| Formula | Symmetry | Theory | Remark | E_f [eV per atom] |
|---|---|---|---|---|
| TaMo3Se8 | Imm2 | r²SCAN+rVV10 | - | -0.79 |
| rhombohedral Ag4Pt | #166 | AM05 | doubtful: it includes the strain energy of another functional's geometry | -0.02 |